First-principles data

intact Ga–O bond near the amorphous HfO₂/amorphous InGa₃Zn₂O₈ interface, 2.2 Å into the amorphous InGa3Zn2O8 from interface 1, total charge 0, reaction: Ga-O + HF → Ga-F + H-O by RPBE (remark: one path at one site in one model; the bonds that change differ from those named; an end point may not be fully relaxed; the path dips below its start; not checked against measurements) => energy of the initial state with respect to the neutral site plus free HF 0.61 eV
a regular Si-Si bond near the interface of SiO2 on Si0.5Ge0.5(001) strained to Si, 1.6 Å into the Si0.5Ge0.5 from interface 1, total charge 0, reaction: Si-Si + HF → Si-F + H-Si by HSE06 (remark: one path at one site in one model; not checked against measurements) => energy of the initial state with respect to the neutral site plus free HF -0.16 eV, apparent activation energy relative to the separated neutral site and gas-phase HF 1.90 eV